Computed values

| compound | space group | system | method | remark | result |
|---|---|---|---|---|---|
| Mg2HgZnTe4 | P3m1 | - | DFT (PBEsol) | doubtful: two programs disagree under PBEsol | direction-averaged optical dielectric constant 8.276; long-wavelength refractive index n∞ averaged over polarisation directions 2.877 |
| CSe2 | C2221 | - | DFT (PBEsol) | doubtful | direction-averaged optical dielectric constant 12.85; long-wavelength refractive index n∞ averaged over polarisation directions 3.585 |
| Sr4Sb2O | I4mm | - | r2SCAN+D3(BJ)-ATM | - | direction-averaged optical dielectric constant 7.157; long-wavelength refractive index n∞ averaged over polarisation directions 2.675 |
| BaMgBiF | P4/nmm | +2% (001) biaxial strain, out-of-plane dimension fixed | DFT (PBEsol) | doubtful | direction-averaged optical dielectric constant 8.488; long-wavelength refractive index n∞ averaged over polarisation directions 2.913 |
| CaSiF6 | Fm-3m | - | DFT (PBEsol) | - | direction-averaged optical dielectric constant 1.858; long-wavelength refractive index n∞ averaged over polarisation directions 1.363; birefringence (ne − no) 0.000 |
| ordered Ta0.5Nb0.5BiO5 | Amm2 | - | N12 | - | direction-averaged optical dielectric constant 4.712; long-wavelength refractive index n∞ averaged over polarisation directions 2.171 |
| Al3GaGeSb2Te | Cm | - | DFT (PBEsol) | doubtful | direction-averaged optical dielectric constant 13.13; long-wavelength refractive index n∞ averaged over polarisation directions 3.623 |
| K2CdThTe3S | Pm | - | DFT (PBEsol) | - | direction-averaged optical dielectric constant 6.212; long-wavelength refractive index n∞ averaged over polarisation directions 2.492 |